r²SCAN predicts that double perovskite La2MnTiO6 has a heat of formation of -3.34 eV/atom.